[r²SCAN] amorphous InGaZnO4, O atom (bonded to 2 In and 1 Zn; 2.61 Å from the defect) at interstitial H (charge -1; as H on metal; nearest metals In at 1.8 Å, In at 2.0 Å, Ga at 3.0 Å, Ga at 3.0 Å and In at 3.1 Å) (remark: such values missed their lab check; a learned potential made the glass; usually not the lowest form at this charge; includes a lasting rearrangement of the glass): C_Q(¹⁷O) = 5.47 MHz, asymmetry η_Q of the quadrupole coupling tensor = 0.45